First-principles data

DFT-r2SCAN run on Cu2CdSiTeS3 (Cm), (001) surface finished: E_surf = 0.31 J m-2
DFT-r2SCAN run on Cu₃In (P6₃/mmc), (112̄0) face finished: work function = 4.33 eV
DFT-r2SCAN run on MnPdGe (P6̄2m) finished: G = 36 GPa, elastic modulus (E) = 99 GPa
AFQMC on cohesion (with the RPA's size correction) run on Sr4GeBr4 (C2/m) finished: cohesive energy from auxiliary-field quantum Monte Carlo = 3.641 eV atom⁻¹, fraction of the cohesive energy due to electron correlation = 28 %
DFT-HSE06 run on MgCdO₂ (R3̄m) finished: calculated minimum direct band gap = 3.42 eV
DFT-r2SCAN run on Si₂BP (I2₁2₁2₁), (100) face finished: E_surf = 1.52 J m-2
DFT-r2SCAN run on TiMnPt₂ (I4/mmm), (100) face finished: E_surf = 2.16 J m-2
DFT-r2SCAN run on BaSnO₃ (R3̄) finished: total magnetic moment per atom = 0.00 μB per atom
DFT-r2SCAN run on double perovskite Ba2YSbO6 (Fm-3m) finished: D_calc = 6.44 g/cm^3, E_hull (compound itself excluded from the hull) = -110 meV atom⁻¹, cohesive energy of the solid = 5.73 eV atom⁻¹
diffusion Monte Carlo on cohesion (with LDA's fixed nodes, against r2SCAN+rVV10) run on (NH4)4(CO3)(HCO3)2·H2O (Fmm2) finished: diffusion Monte Carlo correction to the cohesive energy = -0.01 eV atom⁻¹
r2SCAN+rVV10 run on Ca₄Se₃Cl₂ (C2/m) finished: calculated energy band gap = 3.07 eV
DFT-r2SCAN run on K₃Au₇ (Cmmm), no spin finished: ΔH_f = -0.31 eV atom⁻¹